Computed values

[GGA-PBEsol] Cs2CrClBr5 [I4mm], spins alternating (101) planes: magnetic moment = 0.00 μ_B/atom
[GGA-PBEsol] Be3CdHg3S7 [R3m, No. 160], +1% uniaxial strain along [0001], other dimensions held (remark: doubtful: the gap is so narrow that the bands may be inverted): CBM effective mass = 0.07 m0
[HSE] MgInCoCl6 [P312, No. 149]: calculated band gap = 1.44 eV
[GGA-PBEsol] MgCd3O4 [Pmmm, No. 47], -1.5% biaxial strain in the (001) plane: mean atomic volume = 12.1 Å^3/atom
[MS0] Pb2Mg6Se7S [Cm, No. 8] (remark: doubtful: it includes the strain energy of another functional's geometry): formation enthalpy = -1.08 eV/atom
[HSE06@PBE] PbSnSe2 [Amm2]: calculated lowest direct band-gap energy E_dir = 0.907 eV
[PBEsol+D3] Sb2S3 (diantimony trisulfide), sheet, +0.8% uniaxial strain along a shortest lattice vector: conduction band minimum below the vacuum level = 4.32 eV
[r²SCAN] InBP2 [P3m1]: cell parameter a = 3.646 Å, c lattice constant = 12.61 Å, theoretical density = 4.291 g/cm^3, average nearest-neighbor distance ⟨d_NN⟩ = 2.171 Å, minimum first-shell distance around P = 1.954 Å, maximum distance from P to its first-shell neighbors = 2.469 Å
[optB86b-vdW] Ni2GaS4 [Fd-3m, No. 227]: mean atomic volume = 16.5 Å^3/atom
[SG4] Ta2Si (ditantalum silicide) [I4/mcm, No. 140]: formation enthalpy = -0.66 eV/atom [expt.: formation enthalpy = -30.7 kcal/mol (tetragonal)]
[rMGGAC] hexagonal zinc telluride [P63mc, No. 186], +2% uniaxial strain along [11-20], other dimensions held: m_h* (harmonic average over directions) = 0.380 m0 [expt.: unstrained ZnTe (zincblende, F-43m): hole mass = 0.6 m_e]
[HSE06+D3(BJ)] 3R-tantalum disulphide, +1% biaxial strain in the (0001) plane: electronic density of states near the Fermi level (within about 0.2 eV) = 0.533 states/eV per atom
[PET-OMat-S (machine-learned potential)] LaPdCuLi [R3m, No. 160]: mean atomic volume = 20.3 Å^3/atom
[LDA] Hf2SnS5Se [P3m1, No. 156], -1.5% biaxial strain in the (0001) plane: calculated band gap = 0.19 eV
[GGA-PBEsol] La2FeAlS6 [Fm-3m, No. 225]: theoretical density = 4.858 g/cm^3, average nearest-neighbor distance ⟨d_NN⟩ = 2.444 Å, cell parameter a = 9.110 Å, average of the 2 shortest interatomic distances from the S site = 2.278 Å
[GGA-PBEsol] MgIrSn2 [Cmcm, No. 63]: electronic density of states near the Fermi level (within about 0.2 eV) = 0.282 states/eV per atom
[PET-OMAD-S (machine-learned potential)] BaAg2AlSe4 [I-42m, No. 121]: formation enthalpy = -0.82 eV/atom
[r²SCAN] Ba2SrAl2SnSe9 [P-3m1]: formation enthalpy = -1.13 eV/atom
[DD-PBE0] CdHgZn2S4 [I-42m, No. 121]: calculated band gap = 1.88 eV
[GW (G₀W₀@r2SCAN)] Sn3TiSSe7 [Cm]: calculated lowest direct band-gap energy E_dir = 1.179 eV
[GGA-PBEsol] TiNbBi [P4/nmm]: C33 = 235.2 GPa, C44 = 73.73 GPa, ν_VRH = 0.270, isotropic aggregate V_P = 4.749 km/s, transverse elastic wave velocity in the polycrystal = 2.667 km/s, Debye characteristic temperature from elastic data = 329.7 K
[HSE] NbCrW4CN5 [Pm, No. 6]: calculated band gap = 0.00 eV
[rVV10] C2H6Zn [P21/c, No. 14], at 3 GPa: mean atomic volume = 8.1 Å^3/atom
[PET-MAD-S 1.6 (machine-learned potential)] LaGa [Pm-3m]: mean atomic volume = 27.1 Å^3/atom